Computed values

At the HSE06 level, YCuO₃(100) surface (#62) (film 6.2 angstroms in thickness) shows a theoretical direct band gap of 1.843 eV.
According to HSE06, a (100) film of CuGa₂AsTe₂ (film thickness ~10 Å, plane indexed on the ordered lattice, Sb replacing the outermost As atoms) has a theoretical direct band gap of 0.377 eV.
According to HISS+SOC, AuCuGa₂O₄(11-20) surface (#187) (film 6.0 angstroms in thickness) has a theoretical direct band gap of 1.984 eV.
At the TM level, FePSe (#14) shows a theoretical direct band gap of 0.600 eV.